Simulation summary

formula; space group; case; method; remark; result
ordered LaCuAs₀.₇₅P₀.₂₅; Imm2; -; AM05; -; near-Fermi-level density of states (DOS, window half-width ≈ 0.4 eV) 0.618 states/eV per atom
ordered Mg₀.₅Cd₀.₅Y₃In₂; P4/mmm; -; hybrid DFT (HSE06); -; near-Fermi-level density of states (DOS, window half-width ≈ 0.4 eV) 0.482 states/eV per atom
Ni₂Fe₂Co₂Pd; Cm; R3m order with 25% unlike pairs; HSEsol; doubtful: the cells may be in different spin or electronic states, so their differences needn't come from the stated change; "near-Fermi-level density of states (DOS, window half-width ≈ 0.4 eV) 0.411 states/eV per atom; spin polarization near E_F -47.18 %; largest local magnetic moment (spin contribution) 3.225 μB"
Hf4ZrS9Te; P3m1; +0.5% biaxial strain in the (0001) plane; SCAN+rVV10; -; near-Fermi-level density of states (DOS, window half-width ≈ 0.4 eV) 0.184 states/eV per atom